Calculated properties

At the r²SCAN level, the (110) face of cubic V$_{3}$Ru (space group Fm-3m) (10.4 Å film) shows a workfunction of 4.69 eV.

At the r2SCAN-L level, neutral Rh$_\text{i}$ in tetragonal YRh$_{2}$As$_{2}$ (space group P4/nmm) (30-atom cell, from the pure elements) (remark: doubtful: it includes the strain energy of another functional's geometry) shows a formation energy of 1.91 eV.

According to r2SCAN0, Bi$_\text{Ca}$ in tetragonal CsCaHF$_{2}$ (space group P4/mmm) (1 in 6) has a calculated occupied-unoccupied gap of 2.828 eV, a net spin magnetization integrated over the cell of 1 Bohr magnetons and a maximum site-projected spin moment of 0.187 Bohr magnetons.

According to r²SCAN, orthorhombic Ba$_{3}$SrPBr$_{5}$ (space group Imm2) (remark: doubtful: the cell and its end members may not have kept one structure) has a ΔE$_{mix}$ vs. C2/m Sr$_{4}$PBr$_{5}$ and C2/m Ba$_{4}$PBr$_{5}$ of -7.607 meV/atom.

According to PET-OMat-S (machine-learned potential), tetragonal MoGeSi (space group P4/nmm) has a softest optical mode frequency at q = 0 (negative if unstable) of 128.0 cm^-1.

At the HSE12s level, CoPt2Ni3 (space group P-3m1) (remark: doubtful: the run may have ended in a false, metastable or unconverged electronic or spin state) shows a maximum site-projected spin moment of 2.273 Bohr magnetons.

According to N12, MgRh4Zn3 (space group R-3m) (remark: doubtful: it includes the strain energy of another functional's geometry) has a formation energy of -0.42 eV atom⁻¹.

According to PET-MAD-S 1.6 (machine-learned potential), Zn$_\text{Sn}$ (site 1 of 2) in orthorhombic Au$_{4}$Hf$_{2}$ZrSn$_{4}$ (space group Fmm2) (1 in 12) has a substitutional energy of 1.08 eV.